crystal	symmetry	case	method	result
Nb	Im-3m	substitutional Cr	PBEsol on r2SCAN geometries	atomic magnetic moment of chromium 0.59 μB
Hf	P6₃/mmc	Cr in an interstitial position	RPBE on r2SCAN geometries	atomic magnetic moment of chromium 0 μB
Ti3SiC2	P63/mmc	Cr on Si's site	RPBE on r2SCAN geometries	atomic magnetic moment of chromium 2.55 μB
AlNi	Pm-3m	vacancy-mediated migration of Cr, substitutional on the Ni site, paired with V_Ni	PBEsol on r2SCAN geometries	Cr magnetic moment at the saddle point 2.23 μB